Computed values

- stannite Cu<sub>2</sub>ZnSiTe<sub>4</sub> [I-42m]: SCAN enthalpy of formation -0.18 eV/atom
- TaTiSi [I4/mmm]: WC (remark: doubtful: it includes the strain energy of another functional's geometry) enthalpy of formation -0.60 eV/atom
- rubidium aluminum sulfide RbAlS<sub>2</sub> [Ama2]: DFT (LDA) enthalpy of formation -1.40 eV/atom
- rocksalt HfC: DFT-PBEsol enthalpy of formation -1.03 eV/atom; vs observed: formation enthalpy = -230.3 kJ/mol (B1, 298 K)